Calculated properties

Q: What does r²SCAN give for monoclinic Nb3VCo2Si4 (space group No. 5)?
A: The mean distance between the vanadium site and the 15 closest atoms is 2.874 Å.